Simulation summary

Task: estimate the r2SCAN with HSE06 band edges result for Br on O's site in monoclinic HfO2 (P21/c) (site 4e at 0.43 0.17 0.66).
Answer: transition level ε(+1/0) measured from the VBM 4.96 eV and transition level ε(+1/0) measured down from the CBM 0.73 eV

Task: estimate the DFT-HSE06 result for a F-on-O substitution (F$_{O}$) in ordered In$_{1.5}$Ga$_{0.5}$O$_3$ (No. 148) (18f (0.02, 0.2, 0.4)).
Answer: transition level ε(+1/0) measured from the VBM 2.97 eV and transition level ε(+1/0) measured down from the CBM 0.02 eV

Q: What does r2SCAN+rVV10 with HSE06 band edges give for the Mo self-interstitial (Mo$_{i}$) in 2H-MoSe$_2$?
A: The transition level ε(+1/0) measured from the VBM is 1.15 eV, the transition level ε(+1/0) measured down from the CBM is 0.24 eV, the transition level ε(0/-1) measured from the VBM is 1.19 eV, the transition level ε(0/-1) measured down from the CBM is 0.21 eV, the transition level ε(-1/-2) measured from the VBM is 1.36 eV and the transition level ε(-1/-2) measured down from the CBM is 0.03 eV.

Task: estimate the r2SCAN with HSE06 band edges result for a P monovacancy (V$_{P}$) in Cd$_2$SnGeP$_4$ (No. 82).
Answer: transition level ε(+1/0) measured from the VBM 0.57 eV, transition level ε(+1/0) measured down from the CBM 0.83 eV, transition level ε(0/-1) measured from the VBM 0.85 eV and transition level ε(0/-1) measured down from the CBM 0.55 eV

Task: estimate the r2SCAN+rVV10 with HSE06 band edges result for a N-on-S substitution (N$_{S}$) in alpha-La$_2$S$_3$ (4c site (0.15, 0.25, 0.78)).
Answer: transition level ε(+2/+1) measured from the VBM 0.23 eV, transition level ε(+2/+1) measured down from the CBM 1.49 eV, transition level ε(+1/-1) measured from the VBM 0.89 eV and transition level ε(+1/-1) measured down from the CBM 0.84 eV

Q: What does r2SCAN+rVV10 with HSE06 band edges give for an Y-on-Ge substitution (Y$_{Ge}$) in α-GeTe (remark: further charges may be stable)?
A: The transition level ε(+1/0) measured from the VBM is 0.72 eV and the transition level ε(+1/0) measured down from the CBM is 0.00 eV.

Task: estimate the r2SCAN with HSE06 band edges result for Br on S's site in skutterudite Co2Ge3S3 (R-3) (site 18f at 0.05 0.45 0.1) (remark: further charges may be stable).
Answer: transition level ε(+1/0) measured from the VBM 1.14 eV and transition level ε(+1/0) measured down from the CBM 0.05 eV

Task: estimate the DFT-HSE06 result for O on Sb's site in Ga2SbP (I-42d).
Answer: transition level ε(+1/-1) measured from the VBM 0.76 eV and transition level ε(+1/-1) measured down from the CBM 0.84 eV

Task: estimate the DFT-HSE06 result for a Se monovacancy (V$_{Se}$) in Hg$_4$BeSe$_5$ (mercury beryllium selenide) (No. 82) (2c site (0, 0.5, 0.25)) (remark: further charges may be stable).
Answer: transition level ε(+2/+1) measured from the VBM 0.62 eV, transition level ε(+2/+1) measured down from the CBM 0.00 eV, transition level ε(+1/0) measured from the VBM 0.62 eV and transition level ε(+1/0) measured down from the CBM 0.00 eV

Task: estimate the DFT-HSE06 result for an O monovacancy (V$_{O}$) in Bi$_2$ZnZrO$_6$ (bismuth zinc zirconium oxide) (No. 146) (on the 9b lattice site at 0.1, 0.73, 0.28) (remark: further charges may be stable).
Answer: transition level ε(+2/0) measured from the VBM 2.69 eV, transition level ε(+2/0) measured down from the CBM 1.56 eV, transition level ε(0/-2) measured from the VBM 3.16 eV and transition level ε(0/-2) measured down from the CBM 1.09 eV

Task: estimate the DFT-HSE06 result for antisite Ga on the Hg sublattice (Ga$_{Hg}$) in HgGa$_4$Sb$_4$Te (No. 160).
Answer: transition level ε(+1/0) measured from the VBM 0.57 eV and transition level ε(+1/0) measured down from the CBM 0.00 eV

Q: What does r2SCAN with HSE06 band edges give for a B monovacancy (V$_{B}$) in Ag$_2$InBSe$_4$ (No. 82) (remark: further charges may be stable)?
A: The transition level ε(+1/0) measured from the VBM is 0.12 eV and the transition level ε(+1/0) measured down from the CBM is 1.39 eV.

Task: estimate the DFT-HSE06 result for interstitial O in Sr2GeO4 (Fddd).
Answer: transition level ε(+2/+1) measured from the VBM 0.19 eV, transition level ε(+2/+1) measured down from the CBM 5.04 eV, transition level ε(+1/0) measured from the VBM 0.91 eV, transition level ε(+1/0) measured down from the CBM 4.33 eV, transition level ε(0/-1) measured from the VBM 2.97 eV and transition level ε(0/-1) measured down from the CBM 2.26 eV

Task: estimate the r2SCAN with HSE06 band edges result for a La-on-Ca substitution (La$_{Ca}$) in burpalite (Na$_2$CaZrSi$_2$O$_7$F$_2$) (remark: further charges may be stable).
Answer: transition level ε(+1/0) measured from the VBM 5.21 eV and transition level ε(+1/0) measured down from the CBM 1.53 eV

Q: What does r2SCAN with HSE06 band edges give for N on O's site in Al4B6O15 (R3) (site 9b at 0.15 0.12 0.86) (remark: further charges may be stable)?
A: The transition level ε(0/-1) measured from the VBM is 3.41 eV and the transition level ε(0/-1) measured down from the CBM is 4.35 eV.

Task: estimate the DD-RSH-CAM result for a Li-on-Mg substitution (Li$_{Mg}$) in gamma-Mg$_2$GeO$_4$ (remark: further charges may be stable).
Answer: transition level ε(0/-1) measured from the VBM 2.49 eV and transition level ε(0/-1) measured down from the CBM 4.72 eV

Task: estimate the DFT-HSE06 result for a Pb monovacancy (V$_{Pb}$) in rock salt PbSe.
Answer: transition level ε(0/-1) measured from the VBM 0.00 eV, transition level ε(0/-1) measured down from the CBM 0.72 eV, transition level ε(-1/-2) measured from the VBM 0.00 eV and transition level ε(-1/-2) measured down from the CBM 0.72 eV

Task: estimate the PBE0 result for the complex formed by a N-on-O substitution and a Si-on-Ga substitution (N$_{O}$–Si$_{Ga}$) in β-Ga$_2$O$_3$ (remark: N_O–Si_Ga(+5) is lower with its parts further apart; N_O–Si_Ga(+5) has rearranged away from the named sites; the host may rearrange around N_O–Si_Ga(+5); N_O–Si_Ga(+5) may not be converged).
Answer: transition level ε(+5/+2) measured from the VBM 1.15 eV

Task: estimate the r2SCAN+rVV10 with HSE06 band edges result for a Bi monovacancy (V$_{Bi}$) in intermetallic SrMg$_2$Bi$_2$ (No. 164).
Answer: transition level ε(+1/0) measured from the VBM 0.94 eV and transition level ε(+1/0) measured down from the CBM 0.18 eV

Q: What does r2SCAN+rVV10 with HSE06 band edges give for a Sb-on-Te substitution (Sb$_{Te}$) in InSiTe (No. 166)?
A: The transition level ε(0/-1) measured from the VBM is 0.03 eV and the transition level ε(0/-1) measured down from the CBM is 0.87 eV.

Task: estimate the r2SCAN with HSE06 band edges result for an Al-on-Zn substitution (Al$_{Zn}$) in MgHgZn$_2$S$_4$ (magnesium mercury zinc sulfide) (No. 121).
Answer: transition level ε(+1/0) measured from the VBM 2.65 eV and transition level ε(+1/0) measured down from the CBM 0.03 eV

Q: What does DFT-r2SCAN give for the complex formed by an Al-on-Hf substitution and a Ta-on-Hf substitution (Al$_{Hf}$–Ta$_{Hf}$) in ordered Hf$_{0.5}$Zr$_{0.5}$O$_2$ (No. 7) (ordered alloy structure)?
A: The transition level ε(+1/0) measured from the VBM is 0.26 eV, the transition level ε(0/-1) measured from the VBM is 4.22 eV and the transition level ε(-1/-2) measured from the VBM is 4.38 eV.

Q: What does DFT-HSE06 give for C on O's site in Hf3O3N2 (Cm) (site 2a at 0.17 0 0.87) (remark: further charges may be stable)?
A: The transition level ε(+4/+3) measured from the VBM is 0.90 eV, the transition level ε(+4/+3) measured down from the CBM is 3.52 eV, the transition level ε(+3/+2) measured from the VBM is 0.98 eV, the transition level ε(+3/+2) measured down from the CBM is 3.45 eV, the transition level ε(+2/-2) measured from the VBM is 1.80 eV and the transition level ε(+2/-2) measured down from the CBM is 2.62 eV.

Q: What does r2SCAN with HSE06 band edges give for a Ce-on-Ca substitution (Ce$_{Ca}$) in Ca$_2$Zr$_3$O$_8$ (calcium zirconium oxide) (No. 12) (remark: further charges may be stable)?
A: The transition level ε(+2/+1) measured from the VBM is 2.81 eV, the transition level ε(+2/+1) measured down from the CBM is 2.58 eV, the transition level ε(+1/0) measured from the VBM is 5.22 eV and the transition level ε(+1/0) measured down from the CBM is 0.18 eV.